DFT results

We ran HSE on spinel magnesium orthosilicate and found that its calculated band-gap energy is 6.99 eV. Experiment gives Mg2SiO4 (forsterite, Pnma) a band gap of 8.4 eV (single crystal).

When Rh2IrSb3Te3 (P21) is calculated with HSE, the calculated band-gap energy is 0.56 eV.